Computed values

Compound, Symmetry, Case, Functional, Remark, Result
NaCaSb, F-43m, -, r²SCAN, -, volume 33.3 Å³/atom
Mg2AsP7, "P1, #1", -, HSE06, -, lattice constant a 5.136 Å; lattice constant b 5.200 Å; lattice constant c 7.602 Å; density 2.814 g/cm³; mean distance to the nearest neighbour 2.278 Å; shortest distance from As to its first shell of neighbours 2.291 Å
stannite Zn2CuInS4, -, -, HSE06, -, computed band gap 2.05 eV
HfZr3Nb2N6, "P-6m2, #187", -, r²SCAN, -, resistivity from phonons at 300 K (in the basal plane) 87.65 μΩ cm; resistivity from phonons at 300 K (along c) 31.53 μΩ cm; electron-phonon coupling constant λ 0.562; electrons' mean free path at 300 K 3.408 nm
Ruddlesden–Popper antiperovskite Li7O2Br3, -, -, r²SCAN, -, formation energy -1.93 eV/atom
Ba3La, "P-6m2, #187", -, PBEsol, without LO-TO splitting, highest zone-center phonon frequency 94 cm-1
LiO8, "Cm, #8", at 1.5 GPa, r²SCAN, without LO-TO splitting, highest zone-center phonon frequency 1544 cm-1
Na8SeO3, "Pm-3m, #221", -, PET-OMAD-S (machine-learned potential), -, elastic Debye temperature 374.9 K
LaFe2, "Fd-3m, #227", -, HSEsol, -, density of states within about 0.2 eV of the Fermi level 0.728 states/eV per atom; spin polarisation near the Fermi level -21.27 %; largest spin moment on one atom 2.941 μB
MgCd2Zn5S8, "P3m1, #156", -, mBJ, -, computed band gap 3.18 eV
SrMgCu2, "R3m, #160", -, r²SCAN, -, volume 23.4 Å³/atom
MgInAlO4, "R3m, #160", +2% uniaxial strain along [0001], mBJ, -, computed band gap 4.54 eV
MgSc2SnO6, "R3, #146", at 4 GPa, r²SCAN, -, static dielectric constant 13.2
Ti4Fe, I4/m, -, vdW-DF-cx, -, formation energy -0.17 eV/atom
Al7GaC2O8, "Cm, #8", -, r²SCAN, -, mean electronic relative permittivity 3.213; long-wavelength refractive index (mean over directions) 1.792
Bi2O2Se, "I4/mmm, #139", +3% biaxial strain in the (100) plane, PBEsol, -, lowest optical phonon at the zone centre (negative if imaginary) -26.43 cm⁻¹
SrC2N2Se2, C2/c, on the lattice of CaC2N2Se2, PBEsol, without LO-TO splitting, highest zone-center phonon frequency 2048 cm-1
InGaAlP3, Pmm2, on the lattice of InGaAlAs3, HISS, -, computed smallest direct gap 2.075 eV
PbGeSi8, "R3m, #160", -, r²SCAN, -, density of states within about 0.2 eV of the Fermi level 0.097 states/eV per atom
Pt4Pd3In, "I4/mmm, #139", -, AM05, -, density of states within about 0.2 eV of the Fermi level 1.266 states/eV per atom
In2B5Sb7, "R3m, #160", -, optB88-vdW, -, density of states within about 0.4 eV of the Fermi level 0.204 states/eV per atom
ScSb2, "I4/mcm, #140", -, PBEsol, -, density of states within about 0.2 eV of the Fermi level 0.718 states/eV per atom; shear modulus (Hill average) 19.82 GPa; Young's modulus (Hill average) 54.46 GPa; elastic constant C11 140.9 GPa; elastic constant C12 52.81 GPa; elastic constant C13 49.50 GPa
KSbTe2, "R-3m, #166", -, M06-SX, -, computed band gap 1.37 eV
In2AlGaSe4, "C2, #5", -, HSE06, -, computed band gap 0.93 eV